Q: What does hybrid DFT (HSE06) give for an N vacancy with added 2 H near the interface of Si3N4 on the polar faces of GaN (5.1 Å into the amorphous Si3N4 from interface 1, the Ga face, (0001), of GaN against Si3N4) (remark: one site in one model; the passivant doesn't stay bonded at the defect)?
A: The net spin moment (charge state +3) is 0.00 μB.

Q: What does r2SCAN+rVV10 give for the etch step SOCl2(g) → Cl (on 4 Sr) + SOCl (on 1 O and 3 Sr), with the surface's Ti-O, Sr-O, Sr-O and Sr-O parted (SOCl2 breaking its S-Cl bond) on SrO termination of the clean tetragonal SrTiO<sub>3</sub>(001) surface (1.21 nm² cell) (remark: not checked against measurements; a higher saddle may lie on the way; a lower path may exist; the path starts from an adduct; the saddle covers only a later part of the step; the saddle covers only part of the step; the saddle may be that of another motion)?
A: The reverse barrier is 1.05 eV.

Task: estimate the r2SCAN with semicore states result for an In atom (bonded to 5 O at 2.05 to 2.23 Å) in amorphous ternary oxide containing indium and zinc in a mole ratio of 5 to 1 (defect-free, quenched sample 5) (remark: such values missed their lab check, which had only other elements; a learned potential made the glass; the sign means little, as η is near 1).
Answer: quadrupole coupling C_Q of ¹¹⁵In 296 MHz

Task: estimate the r2SCAN molecular dynamics result for one impact of a neutral 25 eV Ar atom on initially adsorbate-free p(2×2) asymmetric-dimer Si(100) slab with F added at an areal density of 13.5 nm⁻² (incident along the normal, aimed at a point 0.1 Å from the highest atom, which is F, on a line that passes 0.10 Å from F 1.0 Å above the top and 1.01 Å from Si 0.2 Å below the top, slab at 0 K, at the moment of the greatest force on the projectile) (remark: one trajectory, not a mean).
Answer: force on the projectile 29.6 eV/Å, distance from the projectile to the nearest F atom 1.54 Å and kinetic energy of the projectile 10.92 eV

Q: What does PW6B95-D3(BJ)//ωB97X-D3(BJ) give for the reaction of GeH4 with (CH3)2NNH2 to form GeH3NHN(CH3)2 and H2 in the gas phase (remark: the same calculation in ωB97M-V missed its lab check on activation energies)?
A: The activation enthalpy at 298 K (from separated reactants, singlet path) is 201.3 kJ/mol.

Task: estimate the r2SCAN with semicore states result for an O atom (bonded to 3 Ga at 1.86 to 1.90 Å) in amorphous ternary oxide containing gallium and zinc in a mole ratio of 2 to 1 (defect-free, quenched sample 4) (remark: such values missed their lab check; a learned potential made the glass).
Answer: quadrupole coupling C_Q of ¹⁷O 5.95 MHz

Task: estimate the r2SCAN+rVV10 result for the reaction O-H* + In(acac)3 → O-In(acac)2* + Hacac (first ligand exchange) on hydroxylated α-Al2O3(0001), with 15.3 bridging OH per nm² (1.37 nm² cell) (remark: crowded by its periodic images).
Answer: zero-point correction to the activation barrier (from the adsorbed state) -0.04 eV and zero-point correction to the transition-state energy (relative to the separated reactants) -0.05 eV

Task: estimate the rev-vdW-DF2 result for crystalline Cr(C<sub>4</sub>H<sub>6</sub>)(CO)<sub>4</sub> in which C<sub>4</sub>H<sub>6</sub> corresponds to SMILES C=CC=C (molecular crystal, space group P-1, 2 formula units per primitive cell) (remark: this method missed its lab check on differences between like compounds; this functional's sublimation energies depend on the pseudopotentials).
Answer: static sublimation energy (no vibrations) 85.6 kJ/mol, sublimation enthalpy at 298 K 80.0 kJ/mol, energy to separate the crystal into unrelaxed molecules 87.6 kJ/mol and energy change of a free molecule on relaxing from its shape in the crystal -2.0 kJ/mol